DFT results

At the PBEsol level, Al$_{2}$Ga$_{2}$SbAs$_{3}$ (space group P3m1) (superlattice, 4/4 stacking) shows a heat of formation of -0.27 eV atom⁻¹.

According to revPBE, Ta2MoWCN (space group Pm) (1 + 1 superlattice) (remark: doubtful: it includes the strain energy of another functional's geometry) has a heat of formation of -0.38 eV atom⁻¹.

According to PBEsol, Co$_{2}$PdPtNi$_{2}$ (space group P3m1) (superlattice, 1/1 stacking) has a heat of formation of 0.05 eV atom⁻¹.

According to PET-OMat-S (machine-learned potential), Co$_{2}$NiPtCu$_{4}$ (space group P4mm) (superlattice, 1/1 stacking) has a heat of formation of 0.03 eV atom⁻¹.

According to PBE, A-type Y2O3 (space group P-3m1) has a heat of formation of -3.54 eV atom⁻¹. Experiment gives Y2O3 (C) a formation enthalpy of -1905.3 kJ/mol, or -3.9494 eV/atom (298 K).

At the PBEsol level, vacancy-ordered double perovskite Cs2WCl6 (space group Fm-3m) shows a heat of formation of -1.45 eV atom⁻¹. As measured, it has a formation enthalpy of -1446 kJ/mol (298 K, combustion calorimetry).

At the PET-MAD-S 1.6 (machine-learned potential) level, cubic perovskite CsCdF3 (space group Pm-3m) shows a heat of formation of -2.75 eV atom⁻¹.

At the LDA level, NbMoSe$_{2}$S$_{2}$ (space group P$\bar{6}$m2) (superlattice, 2/2 stacking) (remark: doubtful: it includes the strain energy of another functional's geometry) shows a heat of formation of -0.97 eV atom⁻¹.

At the r2SCAN level, CsCuS$_{2}$ (space group Cmcm) shows a heat of formation of -0.71 eV atom⁻¹.

According to r2SCAN, Ti$_{2}$W$_{2}$CN (space group Imm2) has a heat of formation of -0.61 eV atom⁻¹.

At the LDA level, tetragonal AgInSe$_{2}$ (remark: doubtful: it includes the strain energy of another functional's geometry) shows a heat of formation of -0.32 eV atom⁻¹. In the lab, AgInSe2 (I-42d) shows a formation enthalpy of -241.8 kJ/mol.

At the MACE-MPA-0+D3(BJ) (machine-learned potential) level, Sr$_{6}$SnGeO$_{2}$ (space group Pmma) (superlattice, 2/2 stacking) shows a heat of formation of -1.61 eV atom⁻¹.

At the PET-OMAD-S (machine-learned potential) level, MoWSi$_{4}$ (space group Pmmn) (superlattice, 2/2 stacking) shows a heat of formation of -0.52 eV atom⁻¹.

At the PBEsol level, NaBiTe$_{2}$ (space group I4$_{1}$/amd) shows a heat of formation of -0.48 eV atom⁻¹.

At the PBE level, cubic perovskite KSnI3 (space group Pm-3m) shows a heat of formation of -0.95 eV atom⁻¹.

According to MACE-MPA-0 (machine-learned potential), anti-Ruddlesden-Popper Ca$_{4}$P$_{2}$O has a heat of formation of -1.71 eV atom⁻¹.